With transition-state theory on rev-vdW-DF2//r2SCAN+rVV10, we obtain for the reaction O-H* + Ru(acac)2(CO)2 → O-Ru(acac)(CO)2* + Hacac (Ru(acac)2(CO)2 = bis(acetylacetonato)dicarbonylruthenium) at a full inhibitor layer of (dimethylamino)trimethylsilane (bound by SiMe3(NMe2) + H* → SiC3H9* + C2H7N; 0.7 per nm²) on methylated amorphous SiO2 with 2.8 Si-CH3/nm² and 1.4 OH/nm² (model of SiOCH) (surface cell area 1.45 nm², p = 10 Pa) (remark: not checked against measurements; from a constrained structure, not a true saddle; one patch of a glass that a learned potential made; the slab may have a lower form; the top may be a constrained point on the way into the layer; with estimated vibrations) an Arrhenius activation energy referenced to the adsorbed state at 250 °C of 1.73 eV, a log10(k/s⁻¹) from the adsorbed state at 250 °C of -4.9, a log10 of the rate constant of the reverse reaction in s⁻¹ at 250 °C of 9.1 and a log10 of the fraction of impinging molecules that react at 250 °C of -16.4.
Calculations on the reaction [C4H9S]* + MoCl5 → Cl* + [C4H9S]MoCl4 at a full inhibitor layer of butanethiol (bound by BuSH + OH* → C4H9S* + H2O; 3.1 per nm²), less one molecule per cell, on amorphous Ta2O5 with 4.7 OH per nm² (1.27 nm² cell, gas at 10 Pa) with transition-state theory on HSE06-D3(BJ)//r2SCAN+rVV10 (remark: not checked against measurements; one patch of a glass that a learned potential made; the slab has a lower form; with estimated vibrations) yield an Arrhenius activation energy referenced to the adsorbed state at 400 °C of 0.06 eV, a log10(k/s⁻¹) from the adsorbed state at 400 °C of 12.8, a log10 of the rate constant of the reverse reaction in s⁻¹ at 400 °C of 12.0 and a log10 of the desorption rate constant of the gaseous product in s⁻¹ at 400 °C of 11.7.
Calculations on the reaction BuSH → SBu* + H* (by S-H scission, on the surface's metal atoms; BuSH = butanethiol) on clean c-TaN(100), distorted (surface cell area 1.54 nm², p = 10 Pa) with transition-state theory on rev-vdW-DF2//r2SCAN+rVV10 (remark: this method missed its lab check on sticking probabilities; a structure isn't fully relaxed; its electronic state is in doubt; the ideal slab's distortion is peculiar to this cell) yield an Arrhenius activation energy referenced to the adsorbed state at 250 °C of 0.04 eV, a log10(k/s⁻¹) from the adsorbed state at 250 °C of 12.6, a log10 of the rate constant of the reverse reaction in s⁻¹ at 250 °C of 1.1 and a log10 of the fraction of impinging molecules that react at 250 °C of 0.0.
Calculations on the reaction [C4H9O3P]H* + HfCl4 → [C4H9O3P]HfCl3* + HCl at a full inhibitor layer of butylphosphonic acid (bound by BuPO3H2 → PC4H10O3* + H*; 2.8 per nm²) on wurtzite-type CoO(0001) surface with a bridging OH coverage of 5.7 nm⁻² (model of the native oxide of Co) (surface cell area 1.40 nm², p = 10 Pa) with transition-state theory on optB88-vdW//r2SCAN+rVV10 (remark: not checked against measurements; from a constrained structure, not a true saddle; the rate leaves out the wait in a deeper state, so may be far too fast; the top is only an upper limit; the top may be a constrained point on the way into the layer; this method nearly closes the oxide's gap; with estimated vibrations) yield an Arrhenius activation energy referenced to the adsorbed state at 250 °C of 0.78 eV and a log10 of the fraction of impinging molecules that react at 250 °C of 0.0.
With transition-state theory on r2SCAN+rVV10, we obtain for the reaction MoCl5 → MoCl4* + Cl* at a full inhibitor layer of CF3C2H4SH (bound by CF3C2H4SH → C3H4SF3* + ½ H2; 5.6 per nm²), less one molecule per cell, on bare TiN(100) slab (surface cell area 1.78 nm², p = 10 Pa) (remark: not checked against measurements; its electronic state is in doubt; with estimated vibrations) an Arrhenius activation energy referenced to the adsorbed state at 400 °C of 0.98 eV, a log₁₀ of the Arrhenius prefactor for the surface reaction starting from the adsorbed state, in s⁻¹, at 400 °C of 10.8, a log10(k/s⁻¹) from the adsorbed state at 400 °C of 3.4 and a log10 of the gross forward rate per site in s⁻¹ at 400 °C, not corrected for the reverse reaction of -6.0.
With transition-state theory on HSE06-D3(BJ)//r2SCAN+rVV10, we obtain for the reaction [C6H6N]* + Ru(tmm)(CO)3 → [C6H6N]Ru(tmm)(CO)2* + CO (Ru(tmm)(CO)3 = tricarbonyl(trimethylenemethane)ruthenium) at a full inhibitor layer of aniline (bound by aniline → C6H6N* + H*; 2.7 per nm²) on bare a-Al2O3 (surface cell area 1.11 nm², p = 10 Pa) (remark: not checked against measurements; an unconfirmed saddle; one patch of a glass that a learned potential made; with estimated vibrations) an Arrhenius activation energy referenced to the adsorbed state at 250 °C of 2.25 eV, a log10(k/s⁻¹) from the adsorbed state at 250 °C of -7.5, a log10 of the rate constant of the reverse reaction in s⁻¹ at 250 °C of 6.1 and a log10 of the fraction of impinging molecules that react at 250 °C of -15.8.
Calculations on the reaction Ru(tmm)(CO)3 → C7H5O3Ru* + H* (by C-H scission; Ru(tmm)(CO)3 = tricarbonyl(trimethylenemethane)ruthenium) at a full inhibitor layer of 3-hexyne (bound by hexyne → C6H9* + ½ H2; 3.0 per nm²), less one molecule per cell, on Pt(111) (clean surface) (surface cell area 1.67 nm², p = 10 Pa) with transition-state theory on rev-vdW-DF2//r2SCAN+rVV10 (remark: not checked against measurements; with estimated vibrations) yield an Arrhenius activation energy referenced to the adsorbed state at 250 °C of 0.44 eV, a log10(k/s⁻¹) from the adsorbed state at 250 °C of 8.9, a log10 of the rate constant of the reverse reaction in s⁻¹ at 250 °C of 9.1 and a log10 of the fraction of impinging molecules that react at 250 °C of -9.2.
With transition-state theory on optB88-vdW//r2SCAN+rVV10, we obtain for the reaction O-H* + HfI4 → O-HfI3* + HI at a full inhibitor layer of (dimethylamino)trimethylsilane (bound by SiMe3(NMe2) + H* → SiC3H9* + C2H7N; 2.5 per nm²) on OH-terminated amorphous HfO2 (6.7 OH nm⁻²) (surface cell area 1.19 nm², p = 10 Pa) (remark: not checked against measurements; one patch of a glass that a learned potential made; with estimated vibrations) an Arrhenius activation energy referenced to the adsorbed state at 250 °C of 1.43 eV, a log10 of the rate constant of the reverse reaction in s⁻¹ at 250 °C of -1.2, an E_a,des of the gaseous product at 250 °C (Arrhenius) of 0.42 eV, a log10 of the desorption rate constant of the gaseous product in s⁻¹ at 250 °C of 11.4 and a log10 of the fraction of impinging molecules that react at 250 °C of -10.1.
With transition-state theory on HSE06-D3(BJ)//r2SCAN+rVV10, we obtain for the reaction MoH(C5H5)2* + H2 → MoH2(C5H5)2* + H* (with that H on an atom that held the fragment, and then MoC10H12 leaves to the gas) on β-Si3N4(0001) with 6.0 OH and 6.0 NH per nm², carrying the product of O-H* + MoCp2H2 → O-MoH(C5H5)2* + H2 (surface cell area 1.50 nm², p = 10 Pa) (remark: not checked against measurements; the slab has a lower form) an Arrhenius activation energy referenced to the adsorbed state at 250 °C of 1.39 eV, a log10(k/s⁻¹) from the adsorbed state at 250 °C of -2.9, a log10 of the rate constant of the reverse reaction in s⁻¹ at 250 °C of -3.1, an E_a,des of the gaseous product at 250 °C (Arrhenius) of 0.89 eV, a log10 of the desorption rate constant of the gaseous product in s⁻¹ at 250 °C of 9.8 and a log10 of the fraction of impinging molecules that react at 250 °C of -15.5.
Calculations on the reaction [C2H5O]* + MoCl5 → Cl* + [C2H5O]MoCl4 at a full inhibitor layer of ethanol (bound by EtOH → C2H5O* + H*; 5.1 per nm²) on bare TiSi2(001) in the C54 phase (surface cell area 1.57 nm², p = 10 Pa) with transition-state theory on rev-vdW-DF2//r2SCAN+rVV10 (remark: not checked against measurements; an unconfirmed saddle; the adsorbed precursor is ionized, so this holds only at about one per cell; the slab has a lower form; with estimated vibrations) yield an Arrhenius activation energy referenced to the adsorbed state at 400 °C of 0.81 eV and a log10(k/s⁻¹) from the adsorbed state at 400 °C of 4.6.
With transition-state theory on optB88-vdW//r2SCAN+rVV10, we obtain for the reaction O-H* + Ru(EtCp)2 → O-Ru(EtCp)* + EtCpH (Ru(EtCp)2 = bis(ethylcyclopentadienyl)ruthenium) at a full inhibitor layer of aniline (bound by aniline + OH* → C6H6N* + H2O; 2.7 per nm²), less one molecule per cell, on amorphous MoO3 with 4.1 OH per nm² (a model of molybdenum's native oxide) (1.46 nm² cell, gas at 10 Pa) (remark: not checked against measurements; an unconfirmed saddle; one patch of a glass that a learned potential made; with estimated vibrations) an Arrhenius activation energy referenced to the adsorbed state at 250 °C of 0.26 eV, a log10(k/s⁻¹) from the adsorbed state at 250 °C of 10.5 and a log10 of the fraction of impinging molecules that react at 250 °C of -8.7.
With transition-state theory on rev-vdW-DF2//r2SCAN+rVV10, we obtain for the reaction Hf(NMe2)4 → C8H23HfN4* + H* (by C-H scission; Hf(NMe2)4 = tetrakis(dimethylamido)hafnium) at a full inhibitor layer of butanethiol (bound by BuSH → C4H9S* + H*; 4.4 per nm²) on clean NiSi(010) facet (space group No. 62 in the Pnma setting, shortest lattice vector b) (surface cell area 1.13 nm², p = 10 Pa) (remark: not checked against measurements; crowded by its periodic images; the slab has a lower form; with estimated vibrations) an Arrhenius activation energy referenced to the adsorbed state at 250 °C of 2.64 eV and a log10(k/s⁻¹) from the adsorbed state at 250 °C of -18.5.
Calculations on the reaction RuCp2 → C10H9Ru* + H* (by C-H scission, on the surface's metal atoms; RuCp2 = bis(cyclopentadienyl)ruthenium) on Mo(110), with half a layer of O in threefold hollows (2×1) (1.12 nm² cell, gas at 10 Pa) with transition-state theory on r2SCAN+rVV10 (remark: this method missed its lab check on sticking probabilities) yield an Arrhenius activation energy referenced to the adsorbed state at 250 °C of 0.64 eV, a log₁₀ of the Arrhenius prefactor for the surface reaction starting from the adsorbed state, in s⁻¹, at 250 °C of 12.4, a log10(k/s⁻¹) from the adsorbed state at 250 °C of 6.2, a log10 of the rate constant of the reverse reaction in s⁻¹ at 250 °C of 4.6 and a log10 of the fraction of impinging molecules that react at 250 °C of -2.9.
Calculations on the reaction [C6H8]H* + RuO4 → [C6H8]ORuO2(OH)* at a full inhibitor layer of 1-hexyne (bound by BuCCH → C6H9* + ½ H2; 6.3 per nm²) on Ru(0001) (clean surface) (surface cell area 1.57 nm², p = 10 Pa) with transition-state theory on rev-vdW-DF2//r2SCAN+rVV10 (remark: not checked against measurements; an unconfirmed saddle; the adsorbed precursor is ionized, so this holds only at about one per cell; with estimated vibrations) yield an Arrhenius activation energy referenced to the adsorbed state at 250 °C of 1.11 eV and a log10(k/s⁻¹) from the adsorbed state at 250 °C of 0.1.
With transition-state theory on rev-vdW-DF2//r2SCAN+rVV10, we obtain for the reaction MoO2Cl2 → MoO2Cl* + Cl* at a full inhibitor layer of butanethiol (bound by BuSH → C4H9S* + ½ H2; 5.6 per nm²) on Cu(110) (clean surface) (surface cell area 1.08 nm², p = 10 Pa) (remark: not checked against measurements; from a constrained structure, not a true saddle; the inhibitors move aside, over an unknown barrier; the top may be a constrained point on the way into the layer; with estimated vibrations) an Arrhenius activation energy referenced to the adsorbed state at 400 °C of 2.22 eV, a log10(k/s⁻¹) from the adsorbed state at 400 °C of -4.4, a log10 of the rate constant of the reverse reaction in s⁻¹ at 400 °C of -0.9 and a log10 of the gross forward rate per site in s⁻¹ at 400 °C, not corrected for the reverse reaction of -14.9.
With transition-state theory on r2SCAN+rVV10, we obtain for the reaction HfCl4 → HfCl3* + Cl* at a full inhibitor layer of 3-hexyne (bound by hexyne → C6H9* + ½ H2; 3.4 per nm²), less one molecule per cell, on bare Co(0001) (1.47 nm² cell, gas at 10 Pa) (remark: not checked against measurements; from a constrained structure, not a true saddle; the top may be a constrained point on the way into the layer; with estimated vibrations) an Arrhenius activation energy referenced to the adsorbed state at 250 °C of 0.03 eV, a log₁₀ of the Arrhenius prefactor for the surface reaction starting from the adsorbed state, in s⁻¹, at 250 °C of 12.4, a log10(k/s⁻¹) from the adsorbed state at 250 °C of 12.1 and a log10 of the rate constant of the reverse reaction in s⁻¹ at 250 °C of 9.8.
With transition-state theory on HSE06-D3(BJ)//r2SCAN+rVV10, we obtain for the reaction MoOF3* + H2 → MoHOF2* + HF on hydroxylated monoclinic ZrO2(-111) (4.5 bridging OH per nm²) bearing the product of O-H* + MoOF4 → O-MoOF3* + HF (surface cell area 1.33 nm², p = 10 Pa) (remark: not checked against measurements; includes a rearrangement of the surface; the saddle may be that of another motion) an Arrhenius activation energy referenced to the adsorbed state at 250 °C of 1.18 eV and a log10(k/s⁻¹) from the adsorbed state at 250 °C of 0.9.
With transition-state theory on r2SCAN+rVV10, we obtain for the reaction Ru(C5H5)* + H2 → RuH(C5H5)* + H* (with that H on an atom that held the fragment) on amorphous TiO2 at an OH density of 4.1 nm⁻², with the O-Ru(C5H5)* product of RuCp2 + O-H* → O-Ru(C5H5)* + CpH (surface cell area 1.46 nm², p = 10 Pa) (remark: not checked against measurements; a lower path may exist; includes a rearrangement of the surface; one patch of a glass that a learned potential made) an Arrhenius activation energy referenced to the adsorbed state at 250 °C of 1.04 eV, a log₁₀ of the Arrhenius prefactor for the surface reaction starting from the adsorbed state, in s⁻¹, at 250 °C of 12.9, a log10(k/s⁻¹) from the adsorbed state at 250 °C of 2.8 and a log10 of the gross forward rate per site in s⁻¹ at 250 °C, not corrected for the reverse reaction of -4.5.
With transition-state theory on r2SCAN+rVV10, we obtain for the reaction C3H7O* + H2O → iPrOH + OH* at a full inhibitor layer of isopropanol (bound by iPrOH → C3H7O* + ½ H2; 4.0 per nm²) on bare W(110) (1.48 nm² cell, gas at 10 Pa) (remark: this method missed its lab check on layers' densities and losses; includes a rearrangement of the surface; the top comes before the co-reactant splits) an Arrhenius activation energy referenced to the adsorbed state at 250 °C of 0.23 eV, a log₁₀ of the Arrhenius prefactor for the surface reaction starting from the adsorbed state, in s⁻¹, at 250 °C of 12.0 and a log10(k/s⁻¹) from the adsorbed state at 250 °C of 9.8.
With transition-state theory on rev-vdW-DF2//r2SCAN+rVV10, we obtain for the reaction O-H* + MoCl5 → O-MoCl4* + HCl at a full inhibitor layer of (dimethylamino)trimethylsilane (bound by SiMe3(NMe2) + H* → SiC3H9* + C2H7N; 3.4 per nm²), less one molecule per cell, on Si(100)-(2×1), with one OH and one H on each dimer, and every OH on the same side of the row (1.18 nm² cell, gas at 10 Pa) (remark: not checked against measurements; an electron may have moved between the precursor and the surface; its electronic state is in doubt; with estimated vibrations) an Arrhenius activation energy referenced to the adsorbed state at 400 °C of 1.30 eV and a log10(k/s⁻¹) from the adsorbed state at 400 °C of 1.4.
With transition-state theory on r2SCAN+rVV10, we obtain for the reaction O-H* + Hf(NMe2)4 → O-Hf(NMe2)3* + HNMe2 (Hf(NMe2)4 = tetrakis(dimethylamido)hafnium) at a full inhibitor layer of aniline (bound by aniline + OH* → C6H6N* + H2O; 4.9 per nm²) on hydroxylated (0001) face of hexagonal wurtzite ZnO with OH in bridging positions at 5.6 groups per nm² (surface cell area 1.44 nm², p = 10 Pa) (remark: not checked against measurements; from a constrained structure, not a true saddle; the polar slab has an unscreened field; with estimated vibrations) an Arrhenius activation energy referenced to the adsorbed state at 250 °C of 6.46 eV, a log₁₀ of the Arrhenius prefactor for the surface reaction starting from the adsorbed state, in s⁻¹, at 250 °C of 7.7, a log10(k/s⁻¹) from the adsorbed state at 250 °C of -54.5 and a log10 of the fraction of impinging molecules that react at 250 °C of -68.1.
Calculations on the reaction Hf(NEtMe)4 → Hf(NEtMe)3* + NEtMe* (Hf(NEtMe)4 = tetrakis(ethylmethylamido)hafnium) on bare TiC(100) slab (surface cell area 1.21 nm², p = 10 Pa) with transition-state theory on rev-vdW-DF2//r2SCAN+rVV10 (remark: this method missed its lab check on sticking probabilities; a higher saddle may lie on the way; crowded by its periodic images) yield an Arrhenius activation energy referenced to the adsorbed state at 250 °C of 0.91 eV, a log10(k/s⁻¹) from the adsorbed state at 250 °C of 5.2, a log10 of the rate constant of the reverse reaction in s⁻¹ at 250 °C of 4.9 and a log10 of the gross forward rate per site in s⁻¹ at 250 °C, not corrected for the reverse reaction of 3.6.
With transition-state theory on r2SCAN+rVV10, we obtain for the reaction Ru(EtCp)2 → Ru(EtCp)* + EtCp* (Ru(EtCp)2 = bis(ethylcyclopentadienyl)ruthenium) at a full inhibitor layer of butanethiol (bound by BuSH → C4H9S* + ½ H2; 7.0 per nm²) on Rh(111) (clean surface) (surface cell area 0.99 nm², p = 10 Pa) (remark: not checked against measurements; a surface atom is drawn up, over an unknown barrier; from a constrained structure, not a true saddle; r2SCAN+rVV10's magnetism here may be an artefact; the top may be a constrained point on the way into the layer; with estimated vibrations) an Arrhenius activation energy referenced to the adsorbed state at 250 °C of 5.00 eV, a log₁₀ of the Arrhenius prefactor for the surface reaction starting from the adsorbed state, in s⁻¹, at 250 °C of 13.0, a log10(k/s⁻¹) from the adsorbed state at 250 °C of -35.1 and a log10 of the fraction of impinging molecules that react at 250 °C of -48.6.
Calculations on the reaction [C4H9S]* + Hf(NMe2)4 → NMe2* + [C4H9S]Hf(NMe2)3 (Hf(NMe2)4 = tetrakis(dimethylamido)hafnium) at a full inhibitor layer of butanethiol (bound by BuSH + OH* → C4H9S* + H2O; 5.8 per nm²), less one molecule per cell, on hydroxylated hexagonal La2O3(0001) (10.0 OH/nm²) (surface cell area 1.20 nm², p = 10 Pa) with transition-state theory on r2SCAN+rVV10 (remark: not checked against measurements; from a constrained structure, not a true saddle; other bonds change too; the slab has a lower form; the surface has many forms, and lower ones may exist; with estimated vibrations) yield an Arrhenius activation energy referenced to the adsorbed state at 250 °C of 4.06 eV, a log₁₀ of the Arrhenius prefactor for the surface reaction starting from the adsorbed state, in s⁻¹, at 250 °C of 7.2, a log10(k/s⁻¹) from the adsorbed state at 250 °C of -31.9 and a log10 of the fraction of impinging molecules that react at 250 °C of -44.9.
Calculations on the reaction [C4H9O3P]H* + HfCl4 → [C4H9O3P]HfCl3* + HCl at a full inhibitor layer of butylphosphonic acid (bound by BuPO3H2 + OH* → PC4H10O3* + H2O; 1.4 per nm²), less one molecule per cell, on amorphous WO3 with 4.1 OH per nm² (a model of tungsten's native oxide) (1.46 nm² cell, gas at 10 Pa) with transition-state theory on rev-vdW-DF2//r2SCAN+rVV10 (remark: not checked against measurements; one patch of a glass that a learned potential made; with estimated vibrations) yield an Arrhenius activation energy referenced to the adsorbed state at 250 °C of 0.26 eV, a log10(k/s⁻¹) from the adsorbed state at 250 °C of 10.7, a log10 of the rate constant of the reverse reaction in s⁻¹ at 250 °C of 12.0 and a log10 of the fraction of impinging molecules that react at 250 °C of 0.0.
With transition-state theory on optB88-vdW//r2SCAN+rVV10, we obtain for the reaction O-H* + Hf(NMe2)4 → O-Hf(NMe2)3* + HNMe2 (Hf(NMe2)4 = tetrakis(dimethylamido)hafnium) at a full inhibitor layer of bis(dimethylamino)dimethylsilane (bound by SiMe2(NMe2)2 + H* → SiC4H12N* + C2H7N; 1.9 per nm²) on model ruthenium native oxide, disordered RuO2 on Ru(0001), OH density 3.8 per nm² (surface cell area 1.57 nm², p = 10 Pa) (remark: not checked against measurements; from a constrained structure, not a true saddle; its electronic state is in doubt; one patch of a glass that a learned potential made; the top may be a constrained point on the way into the layer; with estimated vibrations) an Arrhenius activation energy referenced to the adsorbed state at 250 °C of 0.94 eV, a log10(k/s⁻¹) from the adsorbed state at 250 °C of 4.1, a log10 of the rate constant of the reverse reaction in s⁻¹ at 250 °C of 3.6 and a log10 of the fraction of impinging molecules that react at 250 °C of -8.3.